Computed values

Mg9Zn2As4Te5 in R-3m; r²SCAN; optical dielectric constant calculated with r2SCAN: 8.94
SrLa2Cu2ZnTe3Se3 in Cm; r²SCAN; optical dielectric constant calculated with r2SCAN: 8.13